Computed values

Sn2SSe3 [Pc, monoclinic], 2D sheet, layer count 2 | LDA (remark: doubtful) | ionization energy 6.21 eV
Pb5Se4Te [C2/m, monoclinic], (1 1 0) surface, t_film = 8.2 Å | r2SCAN | ionization energy 4.79 eV
monoclinic Ga2O3, (1 0 0) surface, t_film = 17.7 Å | PBE | ionization energy 6.94 eV
BiTeCl [P63mc, hexagonal], 2D sheet, layer count 3 | PBE+D3(BJ) (remark: doubtful) | ionization energy 4.20 eV
Cd2SSe [R3m, rhombohedral], (11-20) surface, t_film = 8.6 Å | r2SCAN+rVV10 | ionization energy 6.15 eV
Cr4S3OBr4, sheet | LDA (remark: doubtful) | ionization energy 5.37 eV
WO2 [P63/mmc, hexagonal], 2D sheet, layer count 2 | PBE0@PBE | ionization energy 6.93 eV
AlBr3 [C2/m, monoclinic], 2D sheet, layer count 3 | PBEsol+D3(BJ) | ionization energy 6.55 eV
TiMoN2O2 [C2/m], (001) surface, 6.3 Å film | PBEsol | ionization energy 6.37 eV
BeZn2S2Te [Imm2, orthorhombic], (0 1 0) surface, t_film = 7.8 Å | PBEsol | ionization energy 4.90 eV
HfO2 [P42/nmc, tetragonal], (1 0 0) surface, t_film = 10.8 Å | PBE0@PBE | ionization energy 7.49 eV
zinc-blende AlP [F-43m], (110) surface, 15.5 Å film | PBE | ionization energy 5.75 eV
MgCl2, 2D sheet | rSCAN | ionization energy 7.99 eV
InAlGa2P4 [Cm, monoclinic], (0 1 0) surface, t_film = 7.9 Å | PBEsol | ionization energy 5.57 eV
rh-In2O3, (0001) surface, t_film = 4.9 Å | PBEsol+D3(BJ) | ionization energy 5.65 eV; vs expt.: In2O3 (Ia-3): ionisation energy 8.15 eV
In3PAs2 [P3m1], (11-20) surface, 8.6 Å film | PBE | ionization energy 5.01 eV
cotunnite-type CaH2 [Pnma, orthorhombic], (0 1 0) surface, t_film = 3.5 Å | PBEsol | ionization energy 5.08 eV
scheelite-type SrMoO4 [I41/a, tetragonal], (0 0 1) surface, t_film = 6.1 Å | HSE06@PBE | ionization energy 8.32 eV
GaSb, (110) surface slab, about 11 Å thick, with arsenic in place of the outermost antimony | PBE | ionization energy 4.62 eV
Cd2SeTe [P3m1, trigonal], (11-20) surface, t_film = 9.1 Å | PBE+D3(BJ) | ionization energy 5.59 eV
SiO2 [Cc, monoclinic], (0 1 0) surface, t_film = 13.1 Å | r2SCAN | ionization energy 6.62 eV; vs expt.: SiO2 (amorphous): ionisation energy 9.4 eV
In2AsSb [P3m1, trigonal], (11-20) surface, t_film = 8.9 Å | SCAN | ionization energy 5.04 eV
SnBiSbTe4 [R3m, rhombohedral], 2D sheet, 1 layer thick | optB88-vdW (remark: doubtful) | ionization energy 5.24 eV
Cr2Si2TeS5, sheet | rSCAN (remark: not the ground state; doubtful) | ionization energy 5.76 eV